Calculated properties

With MS-PBEl, we obtain for VMoSi2Ge2 [Cm] a density of states within about 0.4 eV of the Fermi level of 0.348 states/eV per atom.
With r2SCAN+D3(BJ), we obtain for Pt2SeS3 [P-3m1] a highest zone-centre vibration of the computed cell of 350.6 cm⁻¹ and an energy of mixing from PtS2 and PtSe2 in the P-3m1 structure of 2.718 meV/atom.
With GFN1-xTB (tight binding), we obtain for InGa3P4 [P3m1] (-3.6% biaxial strain in the (10-10) plane, other dimensions held) an energy relative to the unstrained cell of 36.22 meV/atom and a mean in-plane stress, positive in tension of -7.555 GPa.
Calculations on ZnIn2TiO6 [R3] with r2SCAN yield a static dielectric constant of 20.